1. Hf$_{6}$FeSe$_{2}$ (space group P$\bar{6}$2m): HSE06 hybrid DFT ΔH$_{f}$ -0.47 eV/atom
2. ScZrP2 (space group R-3m): r2SCAN meta-GGA length of lattice vector a 3.742 Å, c 18.42 Å, calculated density 4.420 g/cm^3, average nearest-neighbour interatomic distance 2.649 Å, mean bond length at the Sc site for 6-fold coordination 2.647 Å
3. chalcopyrite ZnSiP$_{2}$: PET-OMAD-S+D3(BJ) (machine-learned potential) ΔH$_{f}$ -0.29 eV/atom [expt.: formation enthalpy = -123.9 kJ/mol]
4. Au$_{3}$PdIn (space group P3m1): DFT-LDA computed band-gap energy 0.00 eV
5. AgCu$_{2}$Br$_{4}$ (space group P$\bar{4}$2m): WC density of states within about 0.4 eV of the Fermi energy 0.919 states/eV per atom
6. In3Ga3As2Sb4 (space group C222), 1 + 1 superlattice: HSE06 hybrid DFT mean atomic volume 23.7 Å³/atom
7. Mg2Ag3In (space group P-3m1): OFR2 density of states within about 0.4 eV of the Fermi energy 0.228 states/eV per atom
8. ordered Sc$_{0.5}$Al$_{0.25}$Ga$_{0.25}$N (space group Pm), superlattice with 1/1 periodicity: MACE-MPA-0 (machine-learned potential) ΔH$_{f}$ -1.29 eV/atom
9. RbTlK2Cd2O4 (space group P4mm), 1 + 1 superlattice: SCAN+rVV10 computed band-gap energy 0.95 eV
10. TiTaRe$_{2}$Mo$_{2}$ (space group Imm2), superlattice with 1/1 periodicity: DFT (PBEsol) computed band-gap energy 0.00 eV
11. ordered BaZn$_{0.5}$Hg$_{0.5}$O$_{2}$ (space group P2/m), superlattice with 1/1 periodicity: DFT (PBEsol) (remark: doubtful) harmonic average of the effective mass of holes over crystal directions 1.270 m_0
12. Nb$_{3}$Tl (space group Pm$\bar{3}$n): HSE06 hybrid DFT density of states within about 0.4 eV of the Fermi energy 0.974 states/eV per atom
13. Co2TeSeS2 (space group Pm), 1 + 1 superlattice: r2SCAN meta-GGA (remark: doubtful: the cells may be in different spin or electronic states, so their differences needn't come from the stated change) calculated density 6.446 g/cm^3, average nearest-neighbour interatomic distance 2.318 Å, length of lattice vector a 4.896 Å, b-axis lattice constant 3.566 Å, c 5.746 Å, mean bond length at the Se site for 4-fold coordination 2.486 Å
14. ordered SrMg$_{0.5}$Zn$_{0.5}$PF (space group P$\bar{4}$m2), superlattice with 1/1 periodicity: HSE06 hybrid DFT strong-absorption onset (α = 10 μm⁻¹) 3.767 eV, reflectivity at 589 nm 19.17 %, RI at 589 nm 2.558, k (589 nm) 0.000, RI at 193 nm 1.518, k (193 nm) 2.219
15. CsAuSeS (space group Pmc2$_{1}$), superlattice with 2/2 periodicity: sX-LDA computed band-gap energy 1.54 eV
16. Y3PdZn2 (space group P4/mmm): WC computed band-gap energy 0.00 eV